Relaxed structures from a DFT study of the reaction OH* + HCOOH → O2CH* + H2O (surface group's replacement) on hydroxylated monoclinic HfO2(-111), with 2.3 terminal OH and 2.3 bridging OH per nm²

They can include metastable forms, forms that only their symmetry keeps from distorting, and reference structures, such as a clean host or a free molecule. Many lattices were held, and may come from another functional. Learned potentials proposed many of the starting structures, and made any amorphous part.

A slab (1 C, 12 H, 36 Hf and 79 O atoms), relaxed in r2SCAN+rVV10 with the first 45 atoms held:
128
Lattice="11.8704 0 0 -4.9449 11.0328 0 0 0 27.5" pbc="T T F"
H 5.751 0.775 6.004
H 0.148 4.439 6
H 6.411 8.122 6.001
O 6.536 0.742 6.556
O 0.933 4.409 6.553
O 7.196 8.091 6.554
H 7.313 2.317 6.789
H 1.708 5.995 6.787
H -3.897 9.674 6.787
O 7.827 3.063 7.194
O 2.221 6.74 7.193
O -3.384 10.418 7.194
O 10.59 0.437 7.717
O 4.985 4.115 7.717
O -0.62 7.793 7.717
O 4.18 0.523 7.891
O -1.425 4.201 7.891
O 4.84 7.878 7.891
O 1.743 1.992 8.309
Hf 9.5 2.307 8.263
O 8.008 5.67 8.308
Hf 3.895 5.984 8.263
O 2.403 9.348 8.307
Hf -1.71 9.662 8.263
Hf 6.26 0.164 8.485
O 8.253 0.694 8.528
Hf 3.756 2.563 8.468
Hf 0.655 3.841 8.484
O 2.648 4.372 8.528
Hf -1.849 6.241 8.467
Hf 6.92 7.519 8.484
O -2.957 8.05 8.527
Hf 4.416 9.918 8.467
Hf 0.508 0.409 8.787
Hf 6.774 4.087 8.787
Hf 1.168 7.764 8.787
O 5.817 2.116 9.188
O 0.213 5.793 9.187
O 6.478 9.47 9.187
O -0.556 2.245 9.378
O 5.71 5.923 9.378
O 0.104 9.6 9.378
O 8.502 3.201 9.728
O 2.897 6.879 9.728
O -2.708 10.556 9.728
O 3.706 2.771 10.434
O -1.904 6.458 10.434
O 4.36 10.129 10.44
O 6.622 0.148 10.795
O 1.007 3.836 10.773
O 7.27 7.515 10.796
O 0.206 0.298 10.943
O 6.473 3.973 10.941
O 0.863 7.655 10.938
Hf 5.502 1.977 11.295
Hf -0.116 5.657 11.29
Hf 6.131 9.347 11.317
Hf -0.268 2.284 11.536
Hf 5.996 5.96 11.54
Hf 0.394 9.639 11.547
O 4.227 0.415 11.595
O -1.39 4.094 11.581
O 4.879 7.761 11.61
O 9.633 1.678 11.702
Hf 8.513 3.487 11.749
O 4.019 5.363 11.675
O -1.589 9.041 11.679
Hf -2.691 10.863 11.74
Hf 2.899 7.172 11.751
Hf 8.38 0.099 12.023
Hf 2.756 3.802 11.973
Hf -2.85 7.471 11.983
O 1.772 1.812 12.327
O 8.036 5.475 12.342
O 2.417 9.15 12.362
O 7.242 1.941 12.52
O 1.621 5.627 12.501
O -3.965 9.313 12.519
O 4.547 3.001 12.841
O -1.071 6.675 12.851
O 5.181 10.298 12.885
O -0.253 2.632 13.548
O 5.994 6.217 13.576
O 0.363 9.895 13.583
O 8.8 3.548 13.91
O 3.184 7.187 13.905
O -2.37 10.909 13.888
O 2.434 3.677 14.071
O -3.203 7.344 14.094
O 3.081 11.003 14.125
Hf 1.476 1.72 14.467
Hf 7.739 5.352 14.482
Hf 2.122 9.037 14.509
O 0.229 0.14 14.733
Hf -3.624 9.346 14.701
O 5.588 1.396 14.756
Hf 7.589 1.931 14.8
Hf 4.491 3.218 14.805
O -0.02 5.095 14.774
Hf 1.972 5.613 14.802
Hf -1.13 6.903 14.815
O 6.296 8.723 14.815
Hf 5.149 10.575 14.93
Hf -1.263 3.482 15.028
O 6.505 3.77 14.987
Hf 4.985 7.151 15.024
O 0.886 7.459 15.005
Hf -0.604 10.834 15.051
O 9.661 1.606 15.371
O 4.057 5.256 15.404
O -1.63 8.928 15.397
O 3.255 1.673 15.564
O -2.362 5.354 15.577
O 3.899 8.952 15.556
O 0.415 2.696 16.078
O 6.651 6.321 16.119
O 1.066 10.064 16.101
H 0.936 3.439 16.489
H 1.588 10.813 16.501
O 7.328 1.319 16.726
O 1.712 4.989 16.725
H 7.183 6.891 16.685
O -3.934 9.556 16.843
O 5.856 10.425 17.018
H 8.129 1.248 17.255
H 2.515 4.943 17.252
C 6.945 10.03 17.483
H 7.071 10.088 18.576

A slab (1 C, 12 H, 36 Hf and 79 O atoms), relaxed in r2SCAN+rVV10 with the first 45 atoms held:
128
Lattice="11.8704 0 0 -4.9449 11.0328 0 0 0 27.5" pbc="T T F"
H 5.751 0.775 6.004
H 0.148 4.439 6
H 6.411 8.122 6.001
O 6.536 0.742 6.556
O 0.933 4.409 6.553
O 7.196 8.091 6.554
H 7.313 2.317 6.789
H 1.708 5.995 6.787
H -3.897 9.674 6.787
O 7.827 3.063 7.194
O 2.221 6.74 7.193
O -3.384 10.418 7.194
O 10.59 0.437 7.717
O 4.985 4.115 7.717
O -0.62 7.793 7.717
O 4.18 0.523 7.891
O -1.425 4.201 7.891
O 4.84 7.878 7.891
O 1.743 1.992 8.309
Hf 9.5 2.307 8.263
O 8.008 5.67 8.308
Hf 3.895 5.984 8.263
O 2.403 9.348 8.307
Hf -1.71 9.662 8.263
Hf 6.26 0.164 8.485
O 8.253 0.694 8.528
Hf 3.756 2.563 8.468
Hf 0.655 3.841 8.484
O 2.648 4.372 8.528
Hf -1.849 6.241 8.467
Hf 6.92 7.519 8.484
O -2.957 8.05 8.527
Hf 4.416 9.918 8.467
Hf 0.508 0.409 8.787
Hf 6.774 4.087 8.787
Hf 1.168 7.764 8.787
O 5.817 2.115 9.188
O 0.213 5.793 9.187
O 6.478 9.47 9.187
O -0.555 2.245 9.378
O 5.71 5.923 9.378
O 0.105 9.6 9.378
O 8.502 3.201 9.728
O 2.897 6.879 9.728
O -2.708 10.556 9.728
O 3.703 2.771 10.433
O -1.904 6.43 10.429
O 4.359 10.123 10.447
O 6.625 0.148 10.8
O 1.006 3.827 10.771
O 7.262 7.526 10.805
O 0.21 0.299 10.94
O 6.466 3.976 10.943
O 0.861 7.652 10.936
Hf 5.508 1.987 11.293
Hf -0.104 5.647 11.289
Hf 6.114 9.351 11.316
Hf -0.27 2.281 11.542
Hf 0.389 9.637 11.536
O 4.23 0.42 11.577
O -1.38 4.087 11.613
Hf 5.991 5.969 11.585
O 4.872 7.767 11.617
O 9.629 1.674 11.681
Hf 8.51 3.485 11.747
O 4.023 5.36 11.688
O -1.602 9.044 11.661
Hf -2.678 10.89 11.72
Hf 2.904 7.162 11.767
Hf -2.837 7.452 11.948
Hf 8.383 0.107 12.032
Hf 2.756 3.795 11.978
O 1.764 1.82 12.336
O 8.033 5.468 12.322
O 2.401 9.146 12.359
O 7.24 1.949 12.511
O 1.624 5.613 12.493
O -3.962 9.325 12.515
O 4.541 2.999 12.843
O -1.053 6.681 12.833
O 5.219 10.324 12.913
O -0.281 2.532 13.574
O 6.009 6.262 13.623
O 0.3 9.871 13.576
O 8.798 3.525 13.906
O 3.168 7.156 13.931
O -2.383 10.928 13.855
O -3.172 7.325 14.041
O 2.424 3.666 14.081
O 3.059 11.027 14.099
Hf 1.465 1.707 14.501
Hf 7.731 5.338 14.469
Hf 2.073 9.024 14.471
Hf -3.626 9.327 14.564
O 5.569 1.382 14.748
O -0.03 5.078 14.714
Hf 7.579 1.916 14.8
Hf 4.483 3.22 14.809
Hf 1.976 5.607 14.8
Hf -1.14 6.873 14.8
O 6.348 8.741 14.901
O 0.295 0.091 15.001
Hf -1.27 3.471 15.031
O 6.5 3.743 14.975
O 0.847 7.452 15.009
Hf 5.149 10.573 14.981
Hf -0.63 10.842 15.055
Hf 4.988 7.185 15.186
O 9.652 1.595 15.412
O 4.051 5.236 15.428
O 3.86 8.999 15.382
O -1.76 8.965 15.468
O 3.246 1.666 15.579
O -2.348 5.329 15.564
O 0.417 2.733 16.085
O 6.765 6.282 16.054
O 1.036 10.057 16.085
H 0.928 3.485 16.494
H 1.562 10.808 16.483
O 7.3 1.293 16.724
O 1.67 5.033 16.73
H 6.838 6.129 16.998
O 5.397 10.103 17.14
H 8.102 1.211 17.25
H 2.455 5.01 17.285
O 5.094 7.852 17.304
C 5.228 9.022 17.765
H 5.207 9.102 18.864

A slab (1 C, 14 H, 36 Hf and 80 O atoms), relaxed in r2SCAN+rVV10 with the first 45 atoms held:
131
Lattice="11.8704 0 0 -4.9449 11.0328 0 0 0 25" pbc="T T F"
H 5.751 0.775 6.004
H 0.148 4.439 6
H 6.411 8.122 6.001
O 6.536 0.742 6.556
O 0.933 4.409 6.553
O 7.196 8.091 6.554
H 7.313 2.317 6.789
H 1.708 5.995 6.787
H -3.897 9.674 6.787
O 7.827 3.063 7.194
O 2.221 6.74 7.193
O -3.384 10.418 7.194
O 10.59 0.437 7.717
O 4.985 4.115 7.717
O -0.62 7.793 7.717
O 4.18 0.523 7.891
O -1.425 4.201 7.891
O 4.84 7.878 7.891
O 1.743 1.992 8.309
Hf 9.5 2.307 8.263
O 8.008 5.67 8.308
Hf 3.895 5.984 8.263
O 2.403 9.348 8.307
Hf -1.71 9.662 8.263
Hf 6.26 0.164 8.485
O 8.253 0.694 8.528
Hf 3.756 2.563 8.468
Hf 0.655 3.841 8.484
O 2.648 4.372 8.528
Hf -1.849 6.241 8.467
Hf 6.92 7.519 8.484
O -2.957 8.05 8.527
Hf 4.416 9.918 8.467
Hf 0.508 0.409 8.787
Hf 6.774 4.087 8.787
Hf 1.168 7.764 8.787
O 5.817 2.115 9.188
O 0.213 5.793 9.187
O 6.478 9.47 9.187
O -0.555 2.245 9.378
O 5.71 5.923 9.378
O 0.105 9.6 9.378
O 8.502 3.201 9.729
O 2.897 6.879 9.728
O -2.708 10.556 9.728
O 3.699 2.762 10.431
O -1.91 6.44 10.431
O 4.366 10.125 10.439
O 6.61 0.147 10.795
O 1.006 3.827 10.776
O 7.274 7.517 10.79
O 0.209 0.294 10.941
O 6.469 3.974 10.934
O 0.862 7.66 10.943
Hf 5.496 1.978 11.291
Hf -0.11 5.653 11.284
Hf 6.146 9.339 11.289
Hf -0.269 2.277 11.54
Hf 5.994 5.957 11.541
O 4.224 0.413 11.608
O -1.382 4.085 11.607
O 4.886 7.77 11.606
Hf 0.383 9.639 11.598
O 9.627 1.671 11.681
O 4.023 5.368 11.677
Hf 2.9 7.182 11.75
O -1.6 9.038 11.69
Hf -2.683 10.865 11.749
Hf 8.512 3.483 11.751
Hf 8.354 0.113 11.993
Hf 2.756 3.805 11.969
Hf -2.849 7.458 11.976
O 1.769 1.802 12.345
O 8.027 5.46 12.341
O 2.429 9.159 12.349
O 7.233 1.947 12.506
O 1.629 5.639 12.485
O -3.973 9.318 12.534
O 4.553 3.01 12.828
O -1.072 6.666 12.823
O 5.212 10.328 12.861
O -0.285 2.534 13.567
O 5.997 6.243 13.577
O 0.363 9.885 13.627
O 8.8 3.518 13.919
O 3.2 7.203 13.909
O -2.377 10.908 13.945
O 2.425 3.694 14.045
O -3.221 7.31 14.071
O 3.092 11.02 14.084
Hf 1.467 1.708 14.496
Hf 7.742 5.345 14.489
Hf 2.103 9.046 14.499
O -0.008 5.049 14.72
Hf -3.59 9.31 14.686
O 5.576 1.403 14.798
Hf 7.578 1.919 14.817
Hf 4.492 3.243 14.788
Hf 1.981 5.61 14.793
Hf -1.111 6.862 14.782
Hf 5.157 10.571 14.821
O 6.309 8.757 14.888
O 0.257 0.094 14.975
Hf -1.262 3.46 15.036
O 6.507 3.776 14.98
Hf 4.993 7.156 15.032
O 0.897 7.431 14.99
Hf -0.623 10.867 15.22
O -1.591 8.826 15.307
O 9.668 1.56 15.404
O 4.058 5.273 15.409
O 3.237 1.775 15.527
O 3.935 9.01 15.547
O -2.349 5.331 15.572
O 0.413 2.715 16.085
O 6.666 6.337 16.115
O 1.16 10.047 16.084
H 0.933 3.464 16.492
H 7.173 6.975 16.635
H 1.642 10.768 16.557
O 1.696 4.992 16.712
O 7.333 1.376 16.756
O -3.615 9.069 16.906
H -2.67 8.84 16.994
O -1.291 10.814 17.223
H 8.134 1.354 17.287
H 2.482 4.952 17.266
H -3.636 9.954 17.459
C 2.868 0.448 17.987
O 1.683 0.167 18.203
H 3.307 1.319 18.502

A slab (1 C, 14 H, 36 Hf and 80 O atoms), relaxed in r2SCAN+rVV10 with the first 45 atoms held:
131
Lattice="11.8704 0 0 -4.9449 11.0328 0 0 0 25" pbc="T T F"
H 5.751 0.775 6.004
H 0.148 4.439 6
H 6.411 8.122 6.001
O 6.536 0.742 6.556
O 0.933 4.409 6.553
O 7.196 8.091 6.554
H 7.313 2.317 6.789
H 1.708 5.995 6.787
H -3.897 9.674 6.787
O 7.827 3.063 7.194
O 2.221 6.74 7.193
O -3.384 10.418 7.194
O 10.59 0.437 7.717
O 4.985 4.115 7.717
O -0.62 7.793 7.717
O 4.18 0.523 7.891
O -1.425 4.201 7.891
O 4.84 7.878 7.891
O 1.743 1.992 8.309
Hf 9.5 2.307 8.263
O 8.008 5.67 8.308
Hf 3.895 5.984 8.263
O 2.403 9.348 8.307
Hf -1.71 9.662 8.263
Hf 6.26 0.164 8.485
O 8.253 0.694 8.528
Hf 3.756 2.563 8.468
Hf 0.655 3.841 8.484
O 2.648 4.372 8.528
Hf -1.849 6.241 8.467
Hf 6.92 7.519 8.484
O -2.957 8.05 8.527
Hf 4.416 9.918 8.467
Hf 0.508 0.409 8.787
Hf 6.774 4.087 8.787
Hf 1.168 7.764 8.787
O 5.817 2.115 9.188
O 0.213 5.793 9.187
O 6.478 9.47 9.187
O -0.555 2.245 9.378
O 5.71 5.923 9.378
O 0.105 9.6 9.378
O 8.502 3.201 9.729
O 2.897 6.879 9.728
O -2.708 10.556 9.728
O 3.702 2.77 10.428
O -1.909 6.455 10.434
O 4.375 10.141 10.433
O 6.609 0.146 10.791
O 1.008 3.832 10.771
O 7.283 7.526 10.793
O 6.473 3.982 10.935
O 0.86 7.661 10.94
O 0.207 0.288 10.953
Hf 5.494 1.978 11.288
Hf -0.114 5.658 11.28
Hf 6.154 9.336 11.292
Hf -0.264 2.283 11.539
Hf 5.995 5.968 11.534
O 4.222 0.413 11.602
O -1.387 4.088 11.575
O 4.879 7.767 11.551
Hf 0.38 9.639 11.587
O 9.641 1.666 11.718
Hf 8.515 3.49 11.75
O 4.03 5.372 11.696
Hf 2.902 7.186 11.748
O -1.603 9.038 11.688
Hf -2.691 10.855 11.763
Hf 8.353 0.107 11.984
Hf 2.755 3.811 11.964
Hf -2.854 7.472 11.999
O 1.779 1.805 12.335
O 8.028 5.471 12.348
O 2.421 9.162 12.343
O 7.238 1.951 12.493
O 1.625 5.642 12.486
O -3.979 9.309 12.581
O 4.549 3.007 12.819
O -1.07 6.665 12.834
O 5.159 10.236 12.864
O -0.245 2.638 13.547
O 6.034 6.358 13.562
O 0.354 9.868 13.622
O 8.82 3.528 13.912
O 3.217 7.209 13.9
O -2.338 10.899 13.933
O 2.437 3.705 14.042
O 8.035 0 14.079
O -3.19 7.357 14.103
Hf 1.482 1.717 14.474
Hf 7.749 5.367 14.485
Hf 2.116 9.047 14.491
O 0.192 0.145 14.66
O 5.596 1.412 14.774
Hf 7.592 1.937 14.794
Hf 4.499 3.251 14.774
O 0.004 5.076 14.768
Hf 1.998 5.623 14.787
Hf -1.098 6.874 14.789
Hf -3.578 9.362 14.779
Hf 5.149 10.59 14.807
O 6.511 3.788 14.913
Hf -1.249 3.477 15.03
O 0.911 7.444 14.989
Hf 5.013 7.168 15.053
O 6.352 8.819 15.125
Hf -0.597 10.884 15.18
O 9.686 1.569 15.392
O 4.077 5.29 15.393
O -1.572 8.84 15.43
O 3.262 1.776 15.503
O 3.931 9.004 15.536
O -2.345 5.34 15.563
O 0.428 2.698 16.085
O 6.638 6.261 16.102
O 1.175 10.065 16.073
H 0.956 3.447 16.478
H 1.656 10.786 16.544
H 7.239 6.855 16.588
O 7.342 1.43 16.741
O 1.739 4.989 16.71
O -3.303 10.641 16.727
H -2.524 8.305 16.836
O -3.475 8.079 17.003
H 2.544 4.955 17.237
H 8.14 1.412 17.277
O -1.157 10.924 17.301
C -2.382 10.923 17.549
H -3.811 8.763 17.595
H 2.254 0.155 18.573

A slab (1 C, 14 H, 36 Hf and 80 O atoms), relaxed in r2SCAN+rVV10 with the first 45 atoms held:
131
Lattice="11.8704 0 0 -4.9449 11.0328 0 0 0 25" pbc="T T F"
H 5.751 0.775 6.004
H 0.148 4.439 6
H 6.411 8.122 6.001
O 6.536 0.742 6.556
O 0.933 4.409 6.553
O 7.196 8.091 6.554
H 7.313 2.317 6.789
H 1.708 5.995 6.787
H -3.897 9.674 6.787
O 7.827 3.063 7.194
O 2.221 6.74 7.193
O -3.384 10.418 7.194
O 10.59 0.437 7.717
O 4.985 4.115 7.717
O -0.62 7.793 7.717
O 4.18 0.523 7.891
O -1.425 4.201 7.891
O 4.84 7.878 7.891
O 1.743 1.992 8.309
Hf 9.5 2.307 8.263
O 8.008 5.67 8.308
Hf 3.895 5.984 8.263
O 2.403 9.348 8.307
Hf -1.71 9.662 8.263
Hf 6.26 0.164 8.485
O 8.253 0.694 8.528
Hf 3.756 2.563 8.468
Hf 0.655 3.841 8.484
O 2.648 4.372 8.528
Hf -1.849 6.241 8.467
Hf 6.92 7.519 8.484
O -2.957 8.05 8.527
Hf 4.416 9.918 8.467
Hf 0.508 0.409 8.787
Hf 6.774 4.087 8.787
Hf 1.168 7.764 8.787
O 5.817 2.115 9.188
O 0.213 5.793 9.187
O 6.478 9.47 9.187
O -0.555 2.245 9.378
O 5.71 5.923 9.378
O 0.105 9.6 9.378
O 8.502 3.201 9.729
O 2.897 6.879 9.728
O -2.708 10.556 9.728
O 3.7 2.763 10.431
O -1.91 6.44 10.431
O 4.366 10.126 10.438
O 6.61 0.147 10.795
O 1.006 3.827 10.776
O 7.274 7.517 10.79
O 0.209 0.294 10.941
O 6.469 3.974 10.934
O 0.862 7.661 10.943
Hf 5.496 1.978 11.291
Hf -0.109 5.652 11.284
Hf 6.146 9.339 11.289
Hf -0.269 2.278 11.54
Hf 5.994 5.957 11.541
O 4.224 0.413 11.607
O -1.382 4.085 11.606
O 4.886 7.77 11.605
Hf 0.384 9.639 11.599
O 9.627 1.672 11.682
O 4.024 5.368 11.678
O -1.599 9.037 11.691
Hf -2.682 10.865 11.749
Hf 8.512 3.483 11.751
Hf 2.9 7.182 11.75
Hf 8.354 0.113 11.994
Hf 2.757 3.805 11.97
Hf -2.849 7.458 11.976
O 1.77 1.801 12.344
O 8.028 5.461 12.341
O 2.429 9.16 12.35
O 7.233 1.947 12.506
O 1.63 5.639 12.484
O -3.972 9.318 12.535
O 4.552 3.008 12.829
O -1.072 6.666 12.823
O 5.213 10.329 12.862
O -0.284 2.535 13.567
O 5.999 6.245 13.577
O 0.363 9.888 13.628
O 8.801 3.518 13.918
O 3.201 7.204 13.909
O -2.376 10.909 13.946
O 2.425 3.694 14.045
O -3.22 7.309 14.07
O 3.092 11.021 14.084
Hf 1.468 1.708 14.496
Hf 7.742 5.346 14.489
Hf 2.103 9.047 14.501
O -0.007 5.05 14.719
Hf -3.589 9.31 14.685
O 5.577 1.403 14.802
Hf 7.579 1.92 14.817
Hf 4.492 3.244 14.789
Hf 1.982 5.612 14.792
Hf -1.111 6.861 14.781
Hf 5.158 10.571 14.822
O 6.31 8.758 14.888
O 0.259 0.094 14.978
Hf -1.261 3.461 15.035
O 6.508 3.777 14.977
Hf 4.994 7.157 15.033
O 0.897 7.433 14.989
Hf -0.623 10.868 15.222
O -1.589 8.826 15.306
O 9.671 1.56 15.402
O 4.058 5.273 15.407
O 3.237 1.776 15.528
O 3.936 9.011 15.548
O -2.348 5.331 15.572
O 0.414 2.716 16.086
O 6.666 6.338 16.115
O 1.16 10.048 16.087
H 0.933 3.467 16.491
H 7.173 6.978 16.634
H 1.644 10.768 16.559
O 1.696 4.999 16.712
O 7.338 1.381 16.757
O -3.617 9.051 16.902
H -2.67 8.826 16.985
O -1.302 10.813 17.223
H 8.138 1.362 17.29
H 2.478 4.964 17.27
H -3.64 9.937 17.459
C 2.852 0.435 17.99
O 1.668 0.147 18.202
H 3.286 1.303 18.515

A slab (1 C, 14 H, 36 Hf and 80 O atoms), relaxed in r2SCAN+rVV10 with the first 45 atoms held:
131
Lattice="11.8704 0 0 -4.9449 11.0328 0 0 0 25" pbc="T T F"
H 5.751 0.775 6.004
H 0.148 4.439 6
H 6.411 8.122 6.001
O 6.536 0.742 6.556
O 0.933 4.409 6.553
O 7.196 8.091 6.554
H 7.313 2.317 6.789
H 1.708 5.995 6.787
H -3.897 9.674 6.787
O 7.827 3.063 7.194
O 2.221 6.74 7.193
O -3.384 10.418 7.194
O 10.59 0.437 7.717
O 4.985 4.115 7.717
O -0.62 7.793 7.717
O 4.18 0.523 7.891
O -1.425 4.201 7.891
O 4.84 7.878 7.891
O 1.743 1.992 8.309
Hf 9.5 2.307 8.263
O 8.008 5.67 8.308
Hf 3.895 5.984 8.263
O 2.403 9.348 8.307
Hf -1.71 9.662 8.263
Hf 6.26 0.164 8.485
O 8.253 0.694 8.528
Hf 3.756 2.563 8.468
Hf 0.655 3.841 8.484
O 2.648 4.372 8.528
Hf -1.849 6.241 8.467
Hf 6.92 7.519 8.484
O -2.957 8.05 8.527
Hf 4.416 9.918 8.467
Hf 0.508 0.409 8.787
Hf 6.774 4.087 8.787
Hf 1.168 7.764 8.787
O 5.817 2.115 9.188
O 0.213 5.793 9.187
O 6.478 9.47 9.187
O -0.555 2.245 9.378
O 5.71 5.923 9.378
O 0.105 9.6 9.378
O 8.502 3.201 9.729
O 2.897 6.879 9.728
O -2.708 10.556 9.728
O 3.699 2.768 10.432
O -1.908 6.446 10.431
O 4.369 10.131 10.436
O 6.61 0.148 10.795
O 1.008 3.827 10.777
O 7.276 7.518 10.788
O 0.21 0.294 10.942
O 6.469 3.976 10.934
O 0.862 7.66 10.943
Hf 5.494 1.979 11.29
Hf -0.109 5.654 11.285
Hf 6.149 9.338 11.29
Hf -0.267 2.279 11.537
Hf 5.994 5.961 11.536
O 4.224 0.412 11.609
O -1.382 4.085 11.598
O 4.882 7.77 11.591
Hf 0.386 9.64 11.6
O 9.631 1.672 11.688
Hf 8.512 3.482 11.748
O 4.025 5.369 11.685
Hf 2.898 7.181 11.75
O -1.596 9.035 11.691
Hf -2.683 10.857 11.752
Hf 8.354 0.113 11.992
Hf 2.754 3.809 11.978
Hf -2.851 7.462 11.979
O 1.774 1.799 12.343
O 8.034 5.461 12.335
O 2.431 9.16 12.346
O 7.233 1.949 12.504
O 1.626 5.639 12.487
O -3.971 9.316 12.536
O 4.551 3.008 12.83
O -1.075 6.658 12.83
O 5.205 10.315 12.859
O -0.271 2.561 13.562
O 6.027 6.285 13.56
O 0.363 9.881 13.63
O 8.8 3.523 13.914
O 3.204 7.205 13.913
O -2.37 10.899 13.95
O 2.416 3.693 14.061
O -3.215 7.314 14.079
O 3.097 11.024 14.083
Hf 1.478 1.701 14.48
Hf 7.751 5.354 14.475
Hf 2.111 9.045 14.497
Hf -3.588 9.315 14.716
O 5.588 1.398 14.803
Hf 7.585 1.918 14.822
Hf 4.495 3.236 14.788
O 0 5.058 14.772
Hf 2 5.618 14.82
Hf -1.114 6.871 14.787
Hf 5.16 10.568 14.818
O 0.243 0.108 14.922
O 6.322 8.747 14.898
Hf -1.26 3.465 15.026
O 6.521 3.777 15.005
Hf 4.998 7.16 15.024
O 0.895 7.436 14.981
Hf -0.612 10.865 15.228
O -1.598 8.825 15.349
O 9.678 1.565 15.401
O 4.091 5.25 15.353
O 3.24 1.764 15.519
O 3.941 9.014 15.542
O -2.347 5.322 15.569
O 0.419 2.7 16.092
O 6.636 6.3 16.117
O 1.179 10.037 16.08
H 0.979 3.368 16.538
H 1.649 10.748 16.574
H 6.4 5.599 16.736
O 7.35 1.399 16.768
O 1.855 5.214 16.788
O -3.615 9.443 16.913
H -2.749 9.059 17.128
H 8.158 1.368 17.289
H 1.104 5.498 17.315
O -1.121 10.909 17.275
H -3.55 10.36 17.394
C 3.099 0.636 18.013
O 1.875 0.541 18.151
H 3.64 1.41 18.584

A slab (1 C, 14 H, 36 Hf and 80 O atoms), relaxed in r2SCAN+rVV10 with the first 45 atoms held:
131
Lattice="11.8704 0 0 -4.9449 11.0328 0 0 0 25" pbc="T T F"
H 5.751 0.775 6.004
H 0.148 4.439 6
H 6.411 8.122 6.001
O 6.536 0.742 6.556
O 0.933 4.409 6.553
O 7.196 8.091 6.554
H 7.313 2.317 6.789
H 1.708 5.995 6.787
H -3.897 9.674 6.787
O 7.827 3.063 7.194
O 2.221 6.74 7.193
O -3.384 10.418 7.194
O 10.59 0.437 7.717
O 4.985 4.115 7.717
O -0.62 7.793 7.717
O 4.18 0.523 7.891
O -1.425 4.201 7.891
O 4.84 7.878 7.891
O 1.743 1.992 8.309
Hf 9.5 2.307 8.263
O 8.008 5.67 8.308
Hf 3.895 5.984 8.263
O 2.403 9.348 8.307
Hf -1.71 9.662 8.263
Hf 6.26 0.164 8.485
O 8.253 0.694 8.528
Hf 3.756 2.563 8.468
Hf 0.655 3.841 8.484
O 2.648 4.372 8.528
Hf -1.849 6.241 8.467
Hf 6.92 7.519 8.484
O -2.957 8.05 8.527
Hf 4.416 9.918 8.467
Hf 0.508 0.409 8.787
Hf 6.774 4.087 8.787
Hf 1.168 7.764 8.787
O 5.817 2.116 9.188
O 0.213 5.793 9.187
O 6.478 9.47 9.187
O -0.556 2.245 9.378
O 5.71 5.923 9.378
O 0.104 9.6 9.378
O 8.502 3.201 9.728
O 2.897 6.879 9.728
O -2.708 10.556 9.728
O 3.706 2.768 10.435
O -1.906 6.451 10.432
O 4.361 10.134 10.444
O 6.623 0.15 10.799
O 1.007 3.829 10.773
O 7.268 7.523 10.794
O 0.208 0.297 10.945
O 6.472 3.973 10.942
O 0.863 7.655 10.937
Hf 5.503 1.977 11.295
Hf -0.114 5.654 11.289
Hf 6.125 9.352 11.323
Hf -0.267 2.282 11.54
Hf 5.994 5.964 11.54
Hf 0.395 9.639 11.54
O 4.225 0.416 11.597
O -1.386 4.093 11.594
O 4.875 7.764 11.6
O 9.632 1.68 11.699
Hf 8.512 3.492 11.749
O 4.021 5.358 11.68
O -1.595 9.043 11.676
Hf -2.693 10.863 11.742
Hf 2.901 7.168 11.753
Hf 8.389 0.099 12.033
Hf 2.755 3.795 11.978
Hf -2.852 7.47 11.974
O 1.772 1.806 12.341
O 8.028 5.484 12.333
O 2.418 9.148 12.36
O 7.246 1.942 12.521
O 1.621 5.619 12.495
O -3.975 9.312 12.538
O 4.546 2.998 12.843
O -1.068 6.683 12.841
O 5.196 10.307 12.905
O -0.253 2.594 13.557
O 5.999 6.257 13.574
O 0.356 9.891 13.572
O 8.794 3.572 13.899
O 3.183 7.171 13.897
O -2.393 10.902 13.894
O 2.432 3.67 14.079
O -3.19 7.345 14.085
O 3.077 10.998 14.13
Hf 1.463 1.707 14.497
Hf 7.735 5.362 14.482
Hf 2.116 9.031 14.5
O -0.019 5.099 14.738
Hf -3.625 9.324 14.703
O 5.587 1.402 14.757
Hf 7.591 1.942 14.786
Hf 4.487 3.217 14.807
Hf 1.976 5.611 14.792
Hf -1.121 6.899 14.804
O 0.252 0.114 14.931
O 6.287 8.755 14.905
Hf -1.267 3.492 15.017
O 6.5 3.775 14.973
Hf 4.985 7.144 15.049
O 0.883 7.459 15.004
Hf 5.129 10.585 14.98
Hf -0.6 10.84 15.036
O 9.66 1.636 15.312
O 4.054 5.253 15.41
O -1.614 8.947 15.424
O 3.878 8.92 15.536
O 3.253 1.668 15.572
O -2.354 5.362 15.573
O 0.408 2.731 16.08
O 6.656 6.303 16.105
O 1.065 10.074 16.093
H 0.925 3.48 16.488
H 1.598 10.833 16.471
H 7.17 6.922 16.64
O 7.365 1.292 16.703
O 1.693 5.017 16.722
O -3.816 8.9 16.841
O 5.188 10.655 17.142
H 8.198 1.144 17.168
H 2.487 4.971 17.263
H -3.028 8.922 17.393
H 7.155 8.931 17.402
C 5.161 9.762 18.037
O 5.964 8.812 18.153
H 4.358 9.841 18.791
